DFT results

cubic CsSnBr3 (Pm-3m)
functional: r2SCAN+SOC
remark: The undoped crystal's own electrons and holes change the coefficient by 10 μV/K or more up to 10¹⁸ per cm³ at 600 K and up to 10¹⁸ at 900 K, and the second set's often at heavier doping and lower temperature too. Those values hang on the gap, and on giving electrons and holes the same relaxation time. r2SCAN usually makes a gap too narrow. HSE06 gives these bands a gap of 0.34 eV
undoped carriers of each sign (300 K): 2.4e+16 per cm³
undoped carriers of each sign (600 K): 3.8e+17 per cm³
undoped carriers of each sign (900 K): 1.5e+18 per cm³

KAg₂PS₄ (I-42m)
functional: r2SCAN+SOC
undoped carriers of each sign (900 K): 1.4e+15 per cm³

Ruddlesden-Popper Ba₂ZrS₄
functional: HSE06+SOC
undoped carriers of each sign (900 K): 3.8e+16 per cm³

Sr₂CdAs₂ (Cmc2₁)
functional: r2SCAN+SOC
remark: The undoped crystal's own electrons and holes change the coefficient by 10 μV/K or more up to 10¹⁸ per cm³ at 900 K, and the second set's often at heavier doping and lower temperature too. Those values hang on the gap, and on giving electrons and holes the same relaxation time. r2SCAN usually makes a gap too narrow. HSE06 gives these bands a gap of 1.19 eV
undoped carriers of each sign (600 K): 1e+15 per cm³
undoped carriers of each sign (900 K): 5.5e+16 per cm³

Ag₂CuAsSe₄ (I-4)
functional: r2SCAN+SOC
remark: The undoped crystal's own electrons and holes change the coefficient by 10 μV/K or more up to 10¹⁹ per cm³ at 300 K, up to 10²⁰ at 600 K and up to 10²⁰ at 900 K, and the second set's often at heavier doping and lower temperature too. Those values, of which some even have their sign reversed, hang on the gap, and on giving electrons and holes the same relaxation time. r2SCAN can close a real gap. HSE06 gives these bands a gap of 0.41 eV
undoped carriers of each sign (300 K): 3e+18 per cm³
undoped carriers of each sign (600 K): 2.3e+19 per cm³
undoped carriers of each sign (900 K): 7.4e+19 per cm³

CuAl₃As₂Se₂ (P-4m2)
functional: r2SCAN+SOC
remark: The undoped crystal's own electrons and holes change the coefficient by 10 μV/K or more up to 10¹⁸ per cm³ at 900 K, and the second set's often at heavier doping and lower temperature too. Those values hang on the gap, and on giving electrons and holes the same relaxation time. r2SCAN usually makes a gap too narrow. HSE06 gives these bands a gap of 1.97 eV
undoped carriers of each sign (900 K): 4.3e+16 per cm³

LaPdScTe₃ (P2₁/m)
functional: r2SCAN+SOC
remark: The undoped crystal's own electrons and holes change the coefficient by 10 μV/K or more up to 10²⁰ per cm³ at 300 K, up to 10²⁰ at 600 K and up to 10²⁰ at 900 K, and the second set's often at heavier doping and lower temperature too. Those values, of which some even have their sign reversed, hang on the overlap, and on giving electrons and holes the same relaxation time. r2SCAN can close a real gap. HSE06 gives these bands no gap
undoped carriers of each sign (300 K): 6.9e+19 per cm³
undoped carriers of each sign (600 K): 9.6e+19 per cm³
undoped carriers of each sign (900 K): 1.4e+20 per cm³

Cu₂ZnSnSe₂S₂ (Fmm2)
functional: HSE06+SOC
undoped carriers of each sign (600 K): 5.7e+15 per cm³
undoped carriers of each sign (900 K): 1.9e+17 per cm³

wurtzite-stannite Cu2ZnGeS4 (Pmn21)
functional: r2SCAN+SOC
remark: The undoped crystal's own electrons and holes change the coefficient by 10 μV/K or more up to 10¹⁸ per cm³ at 900 K, and the second set's often at heavier doping and lower temperature too. Those values hang on the gap, and on giving electrons and holes the same relaxation time. r2SCAN usually makes a gap too narrow. HSE06 gives these bands a gap of 1.77 eV
undoped carriers of each sign (600 K): 4.8e+15 per cm³
undoped carriers of each sign (900 K): 2.2e+17 per cm³

ordered Na₀.₅Li₁.₅Si₃ (Pnma)
functional: HSE06+SOC
undoped carriers of each sign (300 K): 3.6e+15 per cm³
undoped carriers of each sign (600 K): 9.3e+17 per cm³
undoped carriers of each sign (900 K): 7.5e+18 per cm³

NaCl-type terbium monobismuthide
functional: hybrid DFT (HSE06)
undoped carriers of each sign (300 K): 4.2e+20 per cm³
undoped carriers of each sign (600 K): 4.3e+20 per cm³
undoped carriers of each sign (900 K): 4.5e+20 per cm³

Pd₃TlH (Pm-3m)
functional: HSE06+SOC
undoped carriers of each sign (300 K): 8.9e+20 per cm³
undoped carriers of each sign (600 K): 9e+20 per cm³
undoped carriers of each sign (900 K): 9.3e+20 per cm³

Ag4SiO4 (P42/n)
functional: HSE06+SOC
undoped carriers of each sign (900 K): 1.4e+15 per cm³

Ag₂Ga₂Te₃Se (C2)
functional: HSE06+SOC
undoped carriers of each sign (600 K): 1.7e+14 per cm³
undoped carriers of each sign (900 K): 1.4e+16 per cm³

chalcopyrite copper gallium ditelluride
functional: HSE06+SOC
undoped carriers of each sign (600 K): 2e+14 per cm³
undoped carriers of each sign (900 K): 2.5e+16 per cm³

HfRuIrAl (F-43m)
functional: HSE06+SOC
undoped carriers of each sign (300 K): 2.1e+15 per cm³
undoped carriers of each sign (600 K): 6.3e+17 per cm³
undoped carriers of each sign (900 K): 5.6e+18 per cm³